Simulation summary

Task: estimate the r²SCAN result for O vacancy near the amorphous SiO2/amorphous InGaZnO4 interface (model 2) (in the amorphous InGaZnO4, 0.5 Å away from interface 1) (remark: one site in one model; one charge is only metastable; the glass itself may hold the carrier; includes a wider rearrangement of the stack; the same calculation in HSE06 missed its lab check).
Answer: (0/-2) charge transition level above the VBM of amorphous InGaZnO4 2.36 eV

Q: What does r²SCAN+rVV10 give for SnS-type monolayer SnS (at -2% biaxial strain, in a form that is relaxed from a start with the two planes slid opposite ways, and the metals close together between the chalcogens, on the polar form's lattice) (remark: not checked against measurements)?
A: The E_tot w.r.t. the polar form is 454.88 meV per 4-atom cell.

Q: What does r²SCAN-D4/SMD//B3LYP-D4 give for aqueous scission of the Ge-Ge bond in GeH-Ge by OH⁻ at the corner of a 10-atom germanium cage terminated with H, a cluster model of Ge (111) (1 M etchant, +3 explicit H2O, direct reaction, no adduct formed) (remark: this method missed its lab check)?
A: The Gibbs free energy of association of the separated reactants into the reactant complex at 25 °C is 25.0 kJ/mol, the Gibbs free energy of the intermediate (bond cleaved, new group on the central atom) relative to the separated reactants at 25 °C is 84.3 kJ/mol, the TS2 free energy referenced to the free reactants (H-transfer step, T = 25 °C) is 107.5 kJ/mol and the G(product complex) − G(separated reactants) at 25 °C is 48.1 kJ/mol.

Q: What does r²SCAN give for Os on Sn's site in rutile SnO2 (space group P42/mnm) (net spin 2 μB at charge +2 and 3 μB at charge +1, in a metastable form at charge +2) (remark: a lower electronic state was found)?
A: The mass-weighted structural difference ΔQ = (Σ mi ΔR_i²)^½ between charge states +2 and +1 is 1.30 amu^½ Å and the maximum displacement of any atom between the q = +2 and q = +1 geometries is 0.06 Å.

Task: estimate the TASK result for a Ga dangling bond (backed by three N) with added NH2 near the interface of Al2SiO5 on GaN(0001) (interface 1 (Al2SiO5 on Ga-polar GaN(0001)), 0.8 Å into the GaN) (remark: one site in one model; one charge is only metastable; a lower structure may be missing; the passivant also bonds to other atoms; its depth differs with its charge; the same calculation in HSE06 missed its lab check).
Answer: Fermi level position above the GaN VBM where the stable charge state changes between +2 and 0 -0.01 eV and Fermi level position above the GaN VBM where the stable charge state changes between +1 and 0 -0.22 eV

Task: estimate the RPBE//rev-vdW-DF2 result for CH3OH(ads) → CH2OH(ads) + H(ads) on Mo(110) at a C6H6 precoverage of 1.7 nm⁻² (slab area 1.75 × 10⁻¹⁴ cm² per cell).
Answer: activation energy from the adsorbed reactant 0.88 eV and transition-state energy relative to the separately adsorbed products 1.14 eV

Task: estimate the r²SCAN molecular dynamics result for one impact of a neutral 25 eV Kr atom on initially bare Si(100), with buckled dimers (p(2×2)), after adding 10.2 Cl per nm² (incident along the normal, on a line that passes 1.55 Å from Cl 0.7 Å below the top and 1.81 Å from Cl 1.9 Å below the top, slab at 0 K, depths below the host's highest atom, negative above it) (remark: one trajectory, not a mean).
Answer: kinetic energy of the projectile at t = 1.3 fs 25.03 eV, kinetic energy of the projectile at t = 9.8 fs 24.97 eV, kinetic energy of the projectile at t = 18.4 fs 24.42 eV, kinetic energy of the projectile at t = 27.2 fs 22.11 eV, kinetic energy of the projectile at t = 34.7 fs 18.72 eV and kinetic energy of the projectile at t = 36.7 fs 17.93 eV

Q: What does HISS give for a C_3≡Si• defect near the interface of SiO2 on the polar faces of 4H-SiC (0.8 Å into the 4H-SiC from interface 1, the Si face, (0001), of 4H-SiC against SiO2, total charge 0, reaction: Si• + H2S → Si-SH + H) (remark: one path at one site in one model; more than one step, with one saddle converged; not checked against measurements)?
A: The transition-state energy relative to the isolated neutral dangling bond and gas-phase H2S is 2.47 eV.

Q: What does DD-PBE0 on HSE06 geometries give for a titanium–sodium defect pair (Ti(Mg)–Na(Mg)) in rock-salt MgO (charge -1, spin 1, about C2v symmetry, nucleus: Ti with 6 O at 2.13 to 2.20 Å, part of the defect and with the most spin)?
A: The Voronoi spin population of the atom is 1.693 electrons.

Task: estimate the r²SCAN result for Rh on Ge's site in diamond-cubic Ge (space group Fd-3m) (in its lowest form at each charge).
Answer: V_rel (q = 0) -3.5 Å³, min. slope of formation energy vs. (001) biaxial tensile strain across orientational variants of the defect, charge 0 -13 meV/%, biaxial strain coefficient of the defect formation energy ((001) plane, tensile positive), highest value over all orientations, charge state 0 37 meV/%, strain sensitivity of the defect formation energy under [110] uniaxial tensile stress, signed minimum over orientations (q = 0) -48 meV/% and strain derivative of the defect formation energy for uniaxial stress along [110] (tensile strain positive), charge state 0, maximum over defect orientations 35 meV/%

Q: What does HSE give for a hydrogen–indium defect pair (H(i)–In(Hf)) in m-HfO2 (charge +1, spin 1/2, about C1 symmetry, nucleus: O with 3 Hf at 2.09 to 2.14 Å and 1 O at 2.32 Å, 2.32 Å from the atom with the most spin)?
A: The oxygen-17 hyperfine interaction tensor eigenvalue closest to zero is 2.50 MHz, the ¹⁷O principal hyperfine coupling constant (middle by magnitude) is 3.39 MHz, the ¹⁷O HFC principal value Aii (greatest in magnitude) is -148 MHz and the core spin-polarisation contribution to A_iso(¹⁷O) is 43.0 MHz.

Q: What does LC-ωPBE-D3(BJ)/SMD//B3LYP-D4 with no outer waters give for the reaction of [Rh(H2O)6]³⁺ with C6H4N3⁻ in water to give [Rh(C6H5N3)(OH)(H2O)4]²⁺ and H2O (ligand, in any protonation state: benzotriazole) (remark: the same calculation in ωB97M-V/SMD missed its lab check; the method's mean absolute error on like measurements is 10.4 log units)?
A: The log₁₀ K_bind (25 °C) is 25.7.

Task: estimate the r²SCAN+rVV10//rev-vdW-DF2 result for ZrF adsorbed on Si-terminated ZrSi2(021) (axes c < a < b) (remark: the same calculation in rev-vdW-DF2 missed its lab check).
Answer: formation energy E_f with respect to solid zirconium and gaseous HF and H2 -3.00 eV

Q: What does r²SCAN with semicore states give for an O atom (bonded to 4 In at 2.14 to 2.20 Å) in amorphous In2O3 (undefected host, quenched structure no. 5) (remark: such values missed their lab check; a learned potential made the glass)?
A: The ¹⁷O quadrupole coupling constant (C_Q) is -1.62 MHz.

Task: estimate the optB88-vdW//rev-vdW-DF2 result for the reaction Ni(CH2CHCH2)(Cp)* → Ni(Cp)* + CH2CHCH2* on Al/Ni-terminated NiAl(110) precovered with 12.8 Al per nm² (slab area 0.94 × 10⁻¹⁴ cm² per cell) (remark: the same calculation in rev-vdW-DF2 missed its lab check on clean surfaces' barriers; the barrier may be far too high, as the path may not begin at the reactant's lowest pose; the surface itself rearranges).
Answer: transition-state energy referenced to the vapor-phase reactant -0.58 eV

Task: estimate the GGA-PBEsol result for the band of the torsion of OH bonded to Si (mixed with the Si-O stretch of OH bonded to Hf and Si; one mode per cell) at the reacting site after the step O-Hf(OMe)3* → O-HfH(OMe)2* + H2C=O (earlier: Hf(OMe)4 monomer binds at O-H and loses OMe as MeOH) on low-cristobalite SiO2(101) (single-silanol coverage: 4.9 nm⁻²) (computational cell 1.6 nm² in area) (remark: such values missed their lab check in r2SCAN+rVV10; another conformer than in r2SCAN+rVV10; the product may have lower forms).
Answer: ν̃_harm 860 cm^-1

Q: What does r²SCAN+rVV10 give for a shorted capacitor of wurtzite AlN (0001) between IrAl(110) electrodes (8 cation planes thick, CsCl-type IrAl strained to fit the film, abrupt single-domain model, polarized from bottom to top, with one N vacancy in the outermost layer at the top interface, one per 83 Å², neutral cell, planes counted from the interface that the polarization points away from) (remark: not checked against measurements; the electrode is strained by up to 5.8%)?
A: The DOS at the Fermi level in cation layer 1 is 0.0040 per eV per cation, the DOS at the Fermi level in cation layer 2 is 0.00049 per eV per cation, the DOS at the Fermi level in cation layer 3 is 4.6e-05 per eV per cation, the DOS at the Fermi level in cation layer 4 is 1.1e-05 per eV per cation, the DOS at the Fermi level in cation layer 5 is 3.3e-05 per eV per cation and the DOS at the Fermi level in cation layer 6 is 0.00035 per eV per cation.

Task: estimate the HISS result for a regular Si atom (as a self-trapping site) near the interface of SiO2 on Si(001) (2.3 Å into the amorphous SiO2 from interface 2, at a site bonded to 4 O, Fermi level at the VBM of Si) (remark: one site in one model; not checked against measurements).
Answer: ΔEf for charge 0 relative to the neutral site as built 0.00 eV

Q: What does PBEsol on r²SCAN geometries give for tantalum impurity atoms dissolved in TiSi2 (space group #63) (rich limits from the elemental reference phases or the onset of spontaneous vacancy formation, neglecting secondary compound phases) (remark: not checked against measurements)?
A: The Q_int (equilibrium, Ti-rich, from the most stable site) is 6.35 eV and the Q_int (equilibrium, Si-rich, from the most stable site) is 8.02 eV.

Q: What does PBEsol ΔSCF on r²SCAN+rVV10 geometries give for an N atom (in C4H12HfN2; bonded to 2 C and Hf, and to Ti of the surface) of the adsorbed product of the step Hf(NMe2)3* → Hf(NMe2)2* + NMe2* (earlier: Hf(NMe2)4 dissociates at its bond to NMe2) on clean anatase TiO2(101) (adsorption density 0.86 nm⁻²) (remark: not checked against measurements; the product may have lower forms)?
A: The N 1s core-level shift with respect to N bound to 2 C and Hf in gas-phase Hf(NMe2)4 is 0.35 eV.

Q: What does RPBE give for W substituting for Al at the coincidence interface of Al-terminated θ-CuAl2(001) with Ti(0001) (A = 1.08 nm² per solute, coincidence lattice of 3:15 surface meshes, azimuthal rotation 15°, Ti strained by 0.1% and -3.6%) (remark: the same calculation in r2SCAN missed its lab check; an idealized interface, with no sites tried inside the Ti; the partner has distorted; the interface was relaxed in a higher electronic state; the conductor would break within itself first; the fracture surfaces are metastable)?
A: The Rice-Wang ΔW_sep per solute, solute retained on the cleaved CuAl2 surface (< 0 embrittling) is 0.97 eV.

Task: estimate the DD-r²SCAN result for a nitrogen–hafnium defect pair (N(O)–Hf(Y)) in C-type Y2O3 (lowest-energy structure taken separately for each charge) (remark: not checked against measurements).
Answer: relaxation volume ΔV_rel of the +1 charge state, Fermi energy at the valence band edge -5.1 Å³ and relaxation volume ΔV_rel of the +1 charge state, Fermi energy at the conduction band edge -0.4 Å³

Task: estimate the PBE0-D3(BJ)//ωB97X-D3(BJ) result for Rh(acac)(COD) + SiH2I2 → Rh(COD)I + SiH2IOC(CH3)(CHC(CH3)(O)) (gas phase) (acac: acetylacetonate, cod: 1,5-cyclooctadiene) (remark: not checked against measurements).
Answer: enthalpy of activation at 298 K (singlet pathway, from separated reactants) 38.9 kJ/mol

Q: What does r²SCAN with HSE06 band edges give for a substitutional boron impurity at the silicon site (B(Si)) in 3C-SiC (space group #216) (best-case growth conditions for incorporation, μ_B = -0.16 eV and μ_Si = -0.59 eV with the elemental standard states as zero) (remark: not checked against measurements)?
A: The formation energy in the 0 charge state with the Fermi level at the valence band maximum is 2.56 eV.